Calculations on p-type transport in monoclinic TiPb3O5 (P21, #4) with r2SCAN with spin–orbit coupling yield a thermoelectric power at 900 K and a carrier density of 1e+18 cm⁻³ of 708 uV/K, a thermoelectric power at 900 K and a carrier density of 1e+19 cm⁻³ of 510 uV/K, a thermoelectric power at 900 K and a carrier density of 1e+20 cm⁻³ of 315 uV/K and a thermoelectric power at 900 K and a carrier density of 1e+21 cm⁻³ of 137 uV/K.
With r2SCAN with spin–orbit coupling, we obtain for n-type carriers in orthorhombic SnZnCu2Se2S2 (Fmm2, #42) (remark: The undoped crystal's own electrons and holes change the coefficient by 10 μV/K or more up to 10¹⁹ per cm³ at 600 K and up to 10¹⁹ at 900 K, and the second set's often at heavier doping and lower temperature too. Those values hang on the gap, and on giving electrons and holes the same relaxation time. r2SCAN usually makes a gap too narrow. HSE06 gives these bands a gap of 0.82 eV) a thermoelectric power at 900 K and a carrier density of 1e+18 cm⁻³ of -80 uV/K, a thermoelectric power at 900 K and a carrier density of 1e+19 cm⁻³ of -122 uV/K and a thermoelectric power at 900 K and a carrier density of 1e+20 cm⁻³ of -150 uV/K.
With r2SCAN with spin–orbit coupling, we obtain for p-type transport in tetragonal BBN (I4/mmm, #139) a thermoelectric power at 900 K and a carrier density of 1e+18 cm⁻³ of 771 uV/K, a thermoelectric power at 900 K and a carrier density of 1e+19 cm⁻³ of 572 uV/K, a thermoelectric power at 900 K and a carrier density of 1e+20 cm⁻³ of 375 uV/K and a thermoelectric power at 900 K and a carrier density of 1e+21 cm⁻³ of 183 uV/K.
Calculations on n-type carriers in monoclinic Ge2OF2 (C2/m, #12) with r2SCAN with spin–orbit coupling yield a thermoelectric power at 900 K and a carrier density of 1e+18 cm⁻³ of -778 uV/K, a thermoelectric power at 900 K and a carrier density of 1e+19 cm⁻³ of -580 uV/K, a thermoelectric power at 900 K and a carrier density of 1e+20 cm⁻³ of -382 uV/K and a thermoelectric power at 900 K and a carrier density of 1e+21 cm⁻³ of -190 uV/K.